{"formula": "CmHO", "sg": "F-43m", "xc": "DFT (r2SCAN)", "conduction-band density-of-states effective mass [m0]": 2.0, "N_c at 300 K [cm⁻³]": 7.3e+19, "energy difference from the first conduction band to the next with the same spin [eV]": 0.07, "m_h [m0]": 2.4, "density of states effective mass of holes [m0]": 7.8, "valence band effective density of states N_v at 300 K [cm⁻³]": 5.4e+20}
{"formula": "Y2Hf2O5S2", "sg": "I4/mmm", "xc": "DFT (r2SCAN)", "conduction-band density-of-states effective mass [m0]": 1.0, "N_c at 300 K [cm⁻³]": 2.6e+19, "energy difference between the first and second conduction bands [eV]": 0.19, "m_h [m0]": 0.83, "density of states effective mass of holes [m0]": 2.6, "valence band effective density of states N_v at 300 K [cm⁻³]": 1e+20}
{"formula": "Cs2TlCeF6", "sg": "Fm-3m", "xc": "r2SCAN+U", "conduction-band density-of-states effective mass [m0]": 9.5, "N_c at 300 K [cm⁻³]": 7.3e+20, "energy difference from the first conduction band to the next with the same spin [eV]": 0.00, "energy of the opposite-spin conduction band minimum above the CBM [eV]": 0.17, "density of states effective mass of holes [m0]": 29, "valence band effective density of states N_v at 300 K [cm⁻³]": 4e+21}
{"formula": "C10H12N4O", "sg": "P2/c", "xc": "r2SCAN+rVV10", "conduction-band density-of-states effective mass [m0]": 2.1, "N_c at 300 K [cm⁻³]": 7.7e+19, "energy difference between the first and second conduction bands [eV]": 0.54, "m_h [m0]": 2.2, "density of states effective mass of holes [m0]": 2.5, "valence band effective density of states N_v at 300 K [cm⁻³]": 9.8e+19}
{"formula": "NaZr2TiF11", "sg": "C2/m", "xc": "r2SCAN+U", "conduction-band density-of-states effective mass [m0]": 7.4, "N_c at 300 K [cm⁻³]": 5e+20, "energy difference from the first conduction band to the next with the same spin [eV]": 0.16, "energy of the opposite-spin conduction band minimum above the CBM [eV]": 0.05, "m_h [m0]": 14, "density of states effective mass of holes [m0]": 7.6}
{"formula": "K2PuHfO6", "sg": "Fm-3m", "xc": "DFT (r2SCAN)", "conduction-band density-of-states effective mass [m0]": 15, "N_c at 300 K [cm⁻³]": 1.5e+21, "energy difference from the first conduction band to the next with the same spin [eV]": 0.00, "m_h [m0]": 2.5, "density of states effective mass of holes [m0]": 3.2, "valence band effective density of states N_v at 300 K [cm⁻³]": 1.4e+20}
{"formula": "BiNbO4", "sg": "C2", "xc": "DFT (r2SCAN)", "conduction-band density-of-states effective mass [m0]": 2.5, "N_c at 300 K [cm⁻³]": 1e+20, "energy difference between the first and second conduction bands [eV]": 0.14, "m_h [m0]": 1.3, "density of states effective mass of holes [m0]": 1.5, "valence band effective density of states N_v at 300 K [cm⁻³]": 4.5e+19}
{"formula": "Zr(IO3)4", "sg": "P4/n", "xc": "r2SCAN+rVV10", "conduction-band density-of-states effective mass [m0]": 1.3, "N_c at 300 K [cm⁻³]": 3.7e+19, "energy difference between the first and second conduction bands [eV]": 0.23, "m_h [m0]": 5.9, "density of states effective mass of holes [m0]": 14, "valence band effective density of states N_v at 300 K [cm⁻³]": 1.3e+21}
{"formula": "Na2Cr2US6", "sg": "C2/m", "xc": "DFT (r2SCAN)", "conduction-band density-of-states effective mass [m0]": 1.4, "N_c at 300 K [cm⁻³]": 4.3e+19, "energy difference from the first conduction band to the next with the same spin [eV]": 0.48, "energy of the opposite-spin conduction band minimum above the CBM [eV]": 0.90, "m_h [m0]": 3.8, "density of states effective mass of holes [m0]": 3.5}
{"formula": "BiHP4O12", "sg": "P-1", "xc": "DFT (r2SCAN)", "conduction-band density-of-states effective mass [m0]": 3.5, "N_c at 300 K [cm⁻³]": 1.6e+20, "energy difference between the first and second conduction bands [eV]": 0.08, "m_h [m0]": 18, "density of states effective mass of holes [m0]": 15, "valence band effective density of states N_v at 300 K [cm⁻³]": 1.5e+21}
{"formula": "Pu2O2(CN2)", "sg": "P-3m1", "xc": "DFT (r2SCAN)", "conduction-band density-of-states effective mass [m0]": 17, "N_c at 300 K [cm⁻³]": 1.7e+21, "energy difference from the first conduction band to the next with the same spin [eV]": 0.16, "m_h [m0]": 17, "density of states effective mass of holes [m0]": 16, "valence band effective density of states N_v at 300 K [cm⁻³]": 1.6e+21}
{"formula": "Rb2Sc2As2O", "sg": "I4/mmm", "xc": "r2SCAN+rVV10", "conduction-band density-of-states effective mass [m0]": 0.95, "N_c at 300 K [cm⁻³]": 2.3e+19, "energy difference between the first and second conduction bands [eV]": 1.13, "m_h [m0]": 1.3, "density of states effective mass of holes [m0]": 5.2, "valence band effective density of states N_v at 300 K [cm⁻³]": 3e+20}
{"formula": "AgAsF6", "sg": "R-3", "xc": "DFT (r2SCAN)", "conduction-band density-of-states effective mass [m0]": 0.63, "N_c at 300 K [cm⁻³]": 1.3e+19, "energy difference between the first and second conduction bands [eV]": 3.67, "m_h [m0]": 35, "energy offset between the first and second valence bands [eV]": 0.00}
{"formula": "KNaNpSe3", "sg": "P2_1/m", "xc": "r2SCAN+rVV10", "conduction-band density-of-states effective mass [m0]": 9.8, "N_c at 300 K [cm⁻³]": 7.7e+20, "energy difference from the first conduction band to the next with the same spin [eV]": 0.07, "m_h [m0]": 2.1, "density of states effective mass of holes [m0]": 2.8, "valence band effective density of states N_v at 300 K [cm⁻³]": 1.2e+20}
{"formula": "K2Fe2Cl7", "sg": "C2/m", "xc": "r2SCAN+U+rVV10", "conduction-band density-of-states effective mass [m0]": 14, "N_c at 300 K [cm⁻³]": 1.3e+21, "energy difference from the first conduction band to the next with the same spin [eV]": 1.08, "density of states effective mass of holes [m0]": 14, "valence band effective density of states N_v at 300 K [cm⁻³]": 1.3e+21, "spacing between the uppermost valence band and the next one of like spin [eV]": 1.34}
{"formula": "wadeite-type K2HfSi3O9", "xc": "DFT (r2SCAN)", "conduction-band density-of-states effective mass [m0]": 0.49, "N_c at 300 K [cm⁻³]": 8.5e+18, "energy difference between the first and second conduction bands [eV]": 0.92, "m_h [m0]": 6.2, "density of states effective mass of holes [m0]": 11, "valence band effective density of states N_v at 300 K [cm⁻³]": 9.2e+20}
{"formula": "FeZrI6", "sg": "P-31m", "xc": "r2SCAN+U+rVV10", "conduction-band density-of-states effective mass [m0]": 5.7, "N_c at 300 K [cm⁻³]": 3.4e+20, "energy difference from the first conduction band to the next with the same spin [eV]": 0.00, "m_h [m0]": 1.3, "density of states effective mass of holes [m0]": 1.9, "valence band effective density of states N_v at 300 K [cm⁻³]": 6.5e+19}
{"formula": "Mn2Fe3V(PO4)6", "sg": "R3", "xc": "r2SCAN+U", "conduction-band density-of-states effective mass [m0]": 17, "N_c at 300 K [cm⁻³]": 1.7e+21, "energy difference from the first conduction band to the next with the same spin [eV]": 0.15, "energy of the opposite-spin conduction band minimum above the CBM [eV]": 0.03, "m_h [m0]": 5.4, "density of states effective mass of holes [m0]": 7.5}
{"formula": "RbLiWBr6", "sg": "C2/c", "xc": "r2SCAN+U+rVV10", "conduction-band density-of-states effective mass [m0]": 3.6, "N_c at 300 K [cm⁻³]": 1.7e+20, "energy difference from the first conduction band to the next with the same spin [eV]": 1.06, "m_h [m0]": 9.8, "density of states effective mass of holes [m0]": 10, "valence band effective density of states N_v at 300 K [cm⁻³]": 8.1e+20}
{"formula": "CsRbH2Cl4", "sg": "I422", "xc": "r2SCAN+rVV10", "conduction-band density-of-states effective mass [m0]": 0.44, "N_c at 300 K [cm⁻³]": 7.4e+18, "energy difference between the first and second conduction bands [eV]": 0.86, "m_h [m0]": 2.3, "density of states effective mass of holes [m0]": 7.3, "valence band effective density of states N_v at 300 K [cm⁻³]": 4.9e+20}
{"formula": "Ba3Cu3Sc3InO12", "sg": "I222", "xc": "DFT (r2SCAN)", "conduction-band density-of-states effective mass [m0]": 1.7, "N_c at 300 K [cm⁻³]": 5.6e+19, "energy difference from the first conduction band to the next with the same spin [eV]": 0.06, "energy of the opposite-spin conduction band minimum above the CBM [eV]": 1.74, "m_h [m0]": 4.6, "density of states effective mass of holes [m0]": 3.0}
{"formula": "Na2UO2Se2", "sg": "C2/m", "xc": "DFT (r2SCAN)", "conduction-band density-of-states effective mass [m0]": 26, "N_c at 300 K [cm⁻³]": 3.3e+21, "energy difference between the first and second conduction bands [eV]": 0.01, "m_h [m0]": 2.2, "density of states effective mass of holes [m0]": 5.5, "valence band effective density of states N_v at 300 K [cm⁻³]": 3.2e+20}
{"formula": "KInP2O7", "sg": "P2_1/c", "xc": "DFT (r2SCAN)", "conduction-band density-of-states effective mass [m0]": 0.53, "N_c at 300 K [cm⁻³]": 9.8e+18, "energy difference between the first and second conduction bands [eV]": 1.08, "m_h [m0]": 5.0, "density of states effective mass of holes [m0]": 6.9, "valence band effective density of states N_v at 300 K [cm⁻³]": 4.5e+20}
{"formula": "C10H12AgF4N2NbO3", "sg": "Cmme", "xc": "r2SCAN+rVV10", "conduction-band density-of-states effective mass [m0]": 5.9, "N_c at 300 K [cm⁻³]": 3.6e+20, "energy difference between the first and second conduction bands [eV]": 0.00, "m_h [m0]": 6.2, "density of states effective mass of holes [m0]": 8.2, "valence band effective density of states N_v at 300 K [cm⁻³]": 5.9e+20}